## MnPd4Cu4, (110) film, about 11 Å thick (on the ordered crystal's own axes), with Ag for the outermost Cu
DFT-HSE06 results
work function: 4.7 eV

## BaHfAs2 [R-3m, rhombohedral], (11-20) face, 10.0 Å film
DFT-PBEsol results
work function: 3.5 eV

## Ba2NiZn [R3m, rhombohedral], (11-20) face, 4.3 Å film
DFT-r2SCAN results
work function: 2.4 eV

## Ba3Zn4Ge2 [C2/m, monoclinic], (010) face, 6.6 Å film
DFT-HSE06 results
work function: 2.9 eV